First-principles data

With r²SCAN, we obtain for a sheet of MoReS$_{4}$ (remark: doubtful: it includes the strain energy of another functional's geometry) a formation enthalpy of -0.68 eV/atom.
Calculations on HgTe$_{2}$I (Pmma) with PBEsol yield a formation enthalpy of -0.12 eV/atom.
With PET-MAD-S 1.6 (machine-learned potential), we obtain for Al3SbAs2 (I-4m2) a formation enthalpy of -0.47 eV/atom.
With SevenNet-l3i5 (machine-learned potential), we obtain for Be2ZnF6 (C222) a formation enthalpy of -2.96 eV/atom.
With vdW-DF, we obtain for Al2SeS (P-3m1) (remark: doubtful: it includes the strain energy of another functional's geometry) a formation enthalpy of -0.97 eV/atom.
Calculations on cotunnite-type magnesium hydride with PBE (remark: doubtful: it includes the strain energy of another functional's geometry) yield a formation enthalpy of -0.10 eV/atom. Measurements on MgH2 (rutile, P42/mnm) find a formation enthalpy of -75.3 kJ/mol, or -0.26 eV/atom.
Calculations on V$_{2}$SiGe$_{3}$ (Amm2) with PBE+SOC (remark: doubtful: it includes the strain energy of another functional's geometry) yield a formation enthalpy of -0.18 eV/atom.
With r²SCAN+D4, we obtain for calcium magnesium oxide (Fd$\bar{3}$m) (remark: doubtful: it includes the strain energy of another functional's geometry) a formation enthalpy of -3.08 eV/atom.